PBEsol gives La5YSb6 (C2/m) a formation enthalpy of -1.24 eV atom⁻¹.